Simulation summary

At the r2SCAN level, Ca_{Ga}–Mn_{Ga} in wurtzite GaN (lowest formation energy configuration for each q) (remark: not checked against measurements) shows a charge-state +1 relaxation volume, Fermi level pinned to the valence band edge of 9.5 Å³, a relaxation volume for q = +1, E_F at the CBM of 15.2 Å³, a biaxial strain coefficient of the formation energy ((001) plane, tensile strain positive) in charge state +1, Fermi energy at the valence-band maximum of -237 meV/%, a lowest slope of formation energy vs. tensile strain among defect orientations, uniaxial stress along [100], charge +1, Fermi level at the valence band maximum of -86 meV/% and a max ∂E_form/∂ε for [100] uniaxial stress, tension positive, maximum taken over orientations, charge state q = +1, ε_F = VBM of -68 meV/%.
According to PBE0-D3(BJ)//ωB97X-D3(BJ), the gas-phase oxidative addition of GeH4 to CuCl to form CuH(GeH3)Cl (remark: the same calculation in ωB97M-V missed its lab check on activation energies) has a 298 K activation enthalpy for the triplet channel measured from the separated-reactant asymptote of 221.2 kJ/mol.
According to PBEsol on HSE06 geometries, Sr_{Hf}–V_{O} in monoclinic HfO2 (charge -1, spin 1/2, on the O site with 3 Hf at a mean 2.08 Å, about C1 symmetry, nucleus: Hf with 7 O at 2.03 to 2.25 Å, 3.52 Å from the atom with the most spin) has a Voronoi spin population of the atom of 0.007 electrons.
At the HISS level, an In vacancy near the interface of Al2O3 on In-terminated InP(001) (0.2 Å into the InP from interface 1, the upper cation-terminated (001) face of InP against Al2O3, at a site bonded to 3 O + 2 P) (remark: one site in one model; one charge is only metastable; the defect moves or rebonds away from this site; includes a wider rearrangement of the stack; the same calculation in HSE06 missed its lab check) shows a +3/+2 trap level above the InP valence band edge of 1.94 eV and a +1/0 trap level above the InP valence band edge of 3.44 eV.
According to r²SCAN+rVV10//rev-vdW-DF2, the reaction SiClN(CH3)2* → N(CH3)2* + SiCl* on Si-terminated HfSi(210) (axes b < c < a) (remark: not checked against measurements) has a reaction energy for separately adsorbed reactants and products of 0.64 eV.
At the LAK on r²SCAN geometries level, an O atom (neighbours In at 2.05 Å (which has 5 O), In at 2.09 Å (6 O), In at 2.13 Å (6 O); 2.41 Å from the defect) at interstitial H (charge -1; as H on metal; nearest metals Zn at 1.7 Å, In at 1.9 Å, In at 2.2 Å, In at 2.8 Å and In at 3.2 Å) in amorphous indium gallium zinc oxide with an atomic ratio of In:Ga:Zn = 3:1:2 (remark: such values missed their lab check; a learned potential made the glass; usually not the lowest form at this charge) shows a ¹⁷O QCC (C_Q) of 2.67 MHz and an asymmetry parameter η of the electric field gradient tensor of 0.48.
According to HSE06, Gd-doped polar orthorhombic Hf0.75Zr0.25O2 (Pca2₁) with Gd on 12.5% of cation sites and charge-compensating vacancies on 3.12% of O sites (zero external stress, random alloy modelled by one Hf21Zr7Gd4O62 SQS) has a mean static k value at fixed strain of 22.8, an ε_11^S (static, a = long axis) of 19.6, a strain-clamped static dielectric constant ε_bb of 23.1 and a static dielectric constant parallel to the polarization axis c at constant strain of 25.7.
According to PBEsol, the band of the P-Si stretch of Si bonded to three C and P (one mode per cell) at the reacting site after the step SiMe3(NMe2) → SiMe3* + NMe2* on bare InP(110) (computational cell 1.5 nm² in area) (remark: the product may have lower forms) has a mean bond distance of the stretching bonds of 2.278 Å.
According to RPBE//rev-vdW-DF2, AlH3(N(CH3)3) adsorbed on Al-terminated Al3Ta(110) precovered with 17.2 Al per nm² (slab area 1.4 × 10⁻¹⁴ cm² per cell) (remark: the same calculation in rev-vdW-DF2 missed its lab check on clean surfaces) has an E_ads (negative if bound) of -0.01 eV and a ΔE_ads relative to the clean surface (positive = weaker adsorption) of 0.74 eV.
According to r²SCAN ΔSCF on r²SCAN+rVV10 geometries, a surface O atom (bonded to Si, and to Zr of the adsorbate; 0.2 Å below the adsorbate-free surface's top heavy atom) beside the adsorbed product of the step O-Zr(C5H5)(NMe2)2* + O3 → O-Zr(NMe2)2(C5H5O3)* (earlier: ZrCp(NMe2)3 binds at O-H and loses NMe2 as HNMe2) on α-cristobalite SiO2(101) with 4.9 single silanols per nm² (coverage 0.61 per nm²) (remark: its lab check passed, but had no case like this; the product may have lower forms) has an O 1s BE (vs. E_vac of the adsorbate-free surface, one-point calibration to experiment) of 536.36 eV, an oxygen 1s core-electron binding energy shift (ΔCEBE) from the same level in the substrate of -1.61 eV, an O 1s BE shift from the substrate line (initial-state part only) of -0.80 eV and a screening component of the substrate-referenced oxygen 1s binding-energy shift of -0.81 eV.
According to G0W0@ωB97X-D3(BJ)//ωB97X-D3(BJ), gaseous LaEt2(OH) (name: diethyl(hydroxo)lanthanum) (remark: not checked against measurements) has an ionisation energy of occupied level 7, counted from the highest, degenerate levels grouped of 14.7 eV, an ionisation energy of occupied level 8, counted from the highest, degenerate levels grouped of 15.0 eV, an ionisation energy of occupied level 9, counted from the highest, degenerate levels grouped of 15.2 eV, an ionisation energy of occupied level 10, counted from the highest, degenerate levels grouped of 19.3 eV, an ionisation energy of occupied level 11, counted from the highest, degenerate levels grouped of 23.2 eV and an ionisation energy of occupied level 12, counted from the highest, degenerate levels grouped of 24.7 eV.
At the binary-encounter-Bethe (BEB) theory on Hartree-Fock orbitals with an ωB97M-V threshold level, gaseous SbCl3(thf) (name: trichloro(tetrahydrofuran)antimony) (remark: not checked against measurements) shows an incident electron energy at maximum ionization cross section of 74 eV.
At the PBEsol on HSE06 geometries level, Mg_{Al}–H_{i} in theta-Al2O3 (charge -1, spin 1/2, on the Al site with 6 O at a mean 1.93 Å, about C1 symmetry, nucleus: O with 3 Al at 1.77 to 1.87 Å, 2.26 Å from the atom with the most spin) (remark: this charge is never the stable one) shows a ¹⁷O A_iso of -33.7 MHz, a ¹⁷O anisotropic HFCC A_aniso (A∥ = A_iso + 2A_aniso) of -5.74 MHz, a ¹⁷O nuclear quadrupole coupling e²Qq/h of 2.83 MHz and a Voronoi spin population of the atom of 0.035 electrons.
According to G0W0@ωB97X-D3(BJ)//ωB97X-D3(BJ), gaseous SiCl(OMe)2 (name: chlorodimethoxosilicon) (remark: not checked against measurements) has an ionisation energy of occupied level 7, counted from the highest, degenerate levels grouped of 12.5 eV, an ionisation energy of occupied level 8, counted from the highest, degenerate levels grouped of 13.0 eV, an ionisation energy of occupied level 9, counted from the highest, degenerate levels grouped of 14.6 eV, an ionisation energy of occupied level 10, counted from the highest, degenerate levels grouped of 14.9 eV, an ionisation energy of occupied level 11, counted from the highest, degenerate levels grouped of 15.4 eV and an ionisation energy of occupied level 12, counted from the highest, degenerate levels grouped of 16.1 eV.
At the PBEsol level, anti-site disordering in VSi2 (P6222) (degree of long-range order 0.76 on a scale from 0 (random) to 1 (ordered), ferromagnetic initial guess) shows a rough proportion of the projected density of states (PDOS) at the Fermi energy due to vanadium of 89 % and a rough proportion of the projected density of states (PDOS) at the Fermi energy due to silicon of 11 %.
According to r²SCAN molecular dynamics, the recoil ejection of Si from the surface of β-Si3N4(10-10) (bare, then 2 N exchanged for 3 O, 3.0/nm²) (outward kick perpendicular to the surface on the Si atom (2 Si-N plus 2 Si-O surface bonds, 0.88 Å below the top atom), 1.32 nm² supercell at 0 K) (remark: not checked against measurements; it probably has to squeeze past another atom; from the kinematics of one elastic head-on hit from behind, so not a sputtering threshold) has an E_min for He ions to deliver the threshold recoil of 47.8 eV, an E_min for Ne ions to deliver the threshold recoil of 21.4 eV, an E_min for Ar ions to deliver the threshold recoil of 21.5 eV, an E_min for Kr ions to deliver the threshold recoil of 27.7 eV, an E_min for Xe ions to deliver the threshold recoil of 35.9 eV and a min. e-beam energy for threshold recoil of 220 keV.
At the r²SCAN on HSE06 geometries level, the point defect Cu_{Y} in C-type Y2O3 (charge +2, spin 1, on the Y site with 6 O at a mean 2.28 Å, about C1 symmetry, nucleus: Y with 6 O at 2.18 to 2.36 Å, 2.27 Å from the atom with the most spin) (remark: a lower, rearranged state exists) shows a Voronoi spin population of the atom of -0.014 electrons.
At the r2SCAN level, an O atom (bonded to 1 Ga and 2 Zn; 3.24 Å from the defect) at an O vacancy with one H 3.1 Å away (charge -1; as H on metal; the missing O was bonded to 1 In, 2 Ga and 1 Zn; the metals nearest to the vacant site are Zn at 1.6 Å, In at 2.0 Å, Ga at 2.3 Å, In at 3.2 Å and Ga at 3.4 Å) in low-density amorphous InGaZnO4 (5.24 g/cm³) (remark: such values missed their lab check; a learned potential made the glass; it may ionize in a larger cell; metals trap two of the electrons, and in HSE06 such forms are almost never as stable as charge +1) shows a ¹⁷O QCC (C_Q) of 3.89 MHz and an asymmetry parameter η of the electric field gradient tensor of 0.39.
At the HSE06 level, Y_{Zr}–V_{O} in HfZrO4 (Pc) (O position, neighbour shell 1 Hf + 2 Zr averaging 2.11 Å, spin moment 1 μB at q = 0, 0 μB at q = -1, metastable at q = -1) (remark: the pair isn't bound at some charges; the host also self-traps holes; such values missed their lab check) shows a full width at half maximum of the emission band at 0 K for hole capture at charge -1 of 0.49 eV.
According to r2SCAN, interfacial diffusion of Cu along the N-terminated Al(111)–TiN(111) coincidence boundary (13:12 lattice match, 16.1° rotation, strains of -1.7% and -1.7% in TiN) (remark: this method missed its lab check; an idealized interface; the clean interface may be only metastable) has a Q ∥ [-101] (incl. any defect formation) of 1.14 eV, a Q ∥ [1-21] (incl. any defect formation) of 1.14 eV, an activation energy difference relative to bulk diffusion, along the easiest direction of -0.25 eV and an activation energy of the triple product sδD_gb minus that of bulk diffusion (easiest direction) of -0.50 eV.
At the RPBE + harmonic transition-state theory on rescaled rev-vdW-DF2 geometries and vibrations level, the inward F diffusion step at the NiSi(111) surface terminated by Ni and Si (axis convention b < a < c, the least-bound F of an adlayer with θ(F) = 5.2 nm⁻² (4 per cell), other F atoms remaining on the surface, hop from the preferred adsorption site to the preferred site 0–2.15 Å deep) (remark: not checked against measurements; a whole plane shifted sideways, so it may depend on the slab's size; the saddle leads to a state with another adatom moved) shows a lg(k/s⁻¹) at 200 °C of -32.8, a lg(k/s⁻¹) at 300 °C of -24.9 and a lg(k/s⁻¹) at 400 °C of -19.4.
At the HSE06 on r²SCAN geometries level, α-Ga2O3 (R-3c) doped with F on 2.08% of the O sites (1.3×10²¹ cm⁻³) (regularly spaced neutral dopants, constrained to the pristine r2SCAN cell, no SO coupling) (remark: this method missed its lab check) shows a m_opt,∥c (undoped host, RBA, matched electron concentration) of 0.439 m_e and an optical effective mass perpendicular to the c axis (undoped host, rigid bands, same electron concentration) of 0.414 m_e.
According to transition-state theory with Eckart tunneling on ωB97M-V//ωB97X-D3(BJ), the homogeneous gas-phase protolytic reaction between SiBr2I2 and HI producing SiBrI3 and HBr (remark: this method missed its lab check on rates) has a log10 of the bimolecular rate constant in cm³/(molecule·s) at 100 °C (high-pressure limit) of -38.8, a log10 of the bimolecular rate constant in cm³/(molecule·s) at 200 °C (high-pressure limit) of -33.4, a log10 of the bimolecular rate constant in cm³/(molecule·s) at 300 °C (high-pressure limit) of -29.9 and a log10 of the bimolecular rate constant in cm³/(molecule·s) at 400 °C (high-pressure limit) of -27.4.
At the LDA level, polar orthorhombic (Pca21) HfO2 with V on 12.5% of the cation sites and N on 6.25% of the anion sites (stress-free, one quasi-random Hf28V4O60N4 cell) (remark: not checked against measurements) shows a Hill-averaged bulk modulus of 139 GPa and a G_VRH of 80 GPa.